Computed values

Boltzmann equation in the hybrid HSE06 run on TlSc4N3 (P63/mmc) (remark: without scattering by electrons; metallic, and in good metals electrons carry most of the heat; the lattice part leaves out scattering by electrons, so may be too high) finished: lattice thermal conductivity anisotropy ratio κ_max/κ_min at 300 K (BTE, HSE06) = 2.82, HSE06 Boltzmann-transport lattice thermal conductivity κl along the poorest-conducting direction at 300 K = 7.71 W/(m K), HSE06 lattice thermal conductivity κ_lat at 300 K, averaged over x, y and z = 17.09 W/(m K)
DFT-HSE06 run on calcium metasilicate (#15), temperature: 300 finished: c-axis κl at T = 300 K obtained by solving the BTE at the HSE06 level = 6.02 W/(m K) [experimental value: CaSiO3 (wollastonite, P-1): thermal conductivity = 4.03 W/(m K) (polycrystal, 298 K)]
DFT-r2SCAN run on UTiNb2O10 (Fddd) finished: heat of formation = -3.10 eV/atom
Meep, on r2SCAN run on Li₂Y₄InGe₄ (#12) finished: wire-grid polarisation extinction ratio for 365 nm light = 30.4 dB, WGP transmission T (λ = 365 nm) = 65 %
r2SCAN+D4 run on ZrGeTe₃ (#62) finished: heat of formation = -0.63 eV/atom
r2SCAN, with independent particles run on α-TiCr₂ finished: extinction coefficient κ of the film at a wavelength of 193 nm = 2.36, film refractive index at 193 nm = 0.84, thickness needed to block 193 nm light to OD 3 = 48 nm
r2SCAN+rVV10 run on pyrite-type CdS₂, (210) surface plane finished: surface formation energy = 0.63 J/m²
DFT-r2SCAN run on TiNb4Mo3 (P4/mmm), (110) surface finished: surface formation energy = 2.41 J/m²
r2SCANh run on delafossite CuNbN₂ finished: heat of formation = -0.60 eV/atom
Boltzmann equation in r2SCAN, with Te's mass set to 32.1 run on Ga2SiTe (I-42d), temperature: 300, mass of: Te, mass: 32.1 finished: Tr(κph)/3 at T = 300 K from the phonon Boltzmann equation at the r2SCAN level, with one atomic species assigned a different mass = 16.77 W/(m K), r2SCAN Boltzmann-transport lattice thermal conductivity κl along the best-conducting direction at 300 K after mass substitution on one element = 16.84 W/(m K), smallest principal component of the lattice thermal conductivity tensor at 300 K from the Boltzmann transport equation with r²SCAN and a modified mass for one element = 16.64 W/(m K), r2SCAN-BTE phonon thermal conductivity anisotropy factor (highest/lowest direction) at 300 K after changing the atomic mass of one element = 1.01, direction-averaged κL at 300 K without isotope scattering (r2SCAN phonon BTE, modified atomic mass for one element) = 17.15 W/(m K), average phonon linewidth-to-frequency ratio at 300 K from the r2SCAN Boltzmann transport equation with the mass of one element modified = 1.08 %
DFT-r2SCAN run on Ni₅InAs (#123) finished: heat of formation = -0.17 eV/atom
DFT-HSE06 run on CaNb3O6 (Immm) finished: calculated E_gap = 0.47 eV
DFT-r2SCAN run on ordered TiGe₀.₅Si₁.₅ (#20) finished: theoretical density = 4.84 g/cc, ΔE vs. competing phases = 65 meV atom⁻¹, atomisation energy per atom = 5.02 eV/atom, electronic DOS g(EF) = 0.36 per eV per atom
DFT-r2SCAN run on K₂CuTaSe₄ (#70) finished: high-frequency dielectric constant = 4.73
DFT-r2SCAN run on KSnAs (#186), (11-20) surface plane finished: surface formation energy = 0.52 J/m²
r2SCAN+rVV10 run on BaCu₂O₂ (#141), (100) surface plane finished: ionization potential = 3.46 eV